DFT results

[DFT (r2SCAN)] Ru4B5 (P63/mmc): formation energy = -0.36 eV/atom
[r²SCANh] ZnInPTe (Pmn21): formation energy = -0.51 eV/atom
[DFT (r2SCAN)] tetragonal GaTi5BaN2 (I4mm): formation energy = -0.81 eV/atom
[r²SCAN+rVV10] orthorhombic Ni2La2Se5 (Pnma), NSP calculation: formation energy = -1.37 eV/atom
[DFT (r2SCAN)] orthorhombic HfTh2O6 (Pbcn): formation energy = -4.04 eV/atom
[r²SCAN+U] orthorhombic Cu3Sr2O5 (Cmmm): formation energy = -1.75 eV/atom
[r²SCAN+U+rVV10] tetragonal V2Cu5LiO8 (P-42m): formation energy = -1.52 eV/atom
[DFT (r2SCAN)] CuSi2 (Pmma): formation energy = 0.01 eV/atom
[DFT (r2SCAN)] orthorhombic RhLaB (Cmmm): formation energy = -0.66 eV/atom
[DFT (r2SCAN)] triclinic Nb2Sr2O5 (P-1): formation energy = -2.83 eV/atom
[r²SCAN+rVV10] orthorhombic Bi3PtSr3Fr5 (Pmn21): formation energy = -0.66 eV/atom
[DFT (r2SCAN)] monoclinic In3O4 (P21/c): formation energy = -1.69 eV/atom
[DFT (r2SCAN)] NiPd3Au6 (C2/m): formation energy = -0.05 eV/atom
[r²SCAN+rVV10] ZnRh2SnO6 (P2/c): formation energy = -1.36 eV/atom
[DFT (r2SCAN)] HfNbNi2 (Pm): formation energy = -0.32 eV/atom
[DFT (r2SCAN)] trigonal TaO2F (P3121): formation energy = -3.28 eV/atom
[r²SCAN+U] BaNi2HfO6 (Pm): formation energy = -2.12 eV/atom
[DFT (r2SCAN)] KLi3S2 (P-3m1): formation energy = -1.43 eV/atom
[hybrid DFT (HSE06)] monoclinic FeCoBa4N4 (Cm): formation energy = -0.48 eV/atom
[DFT (r2SCAN)] monoclinic CaCSbF (Pm): formation energy = -1.79 eV/atom
[r²SCAN+rVV10] monoclinic RuHgCu2Se4 (P21): formation energy = -0.26 eV/atom
[DFT (r2SCAN)] GeTcO3 (R-3): formation energy = -1.46 eV/atom
[DFT (r2SCAN)] Be7BO7N (P3m1): formation energy = -2.73 eV/atom
[r²SCAN+rVV10] monoclinic ScAg2Cl7 (C2/m): formation energy = -1.34 eV/atom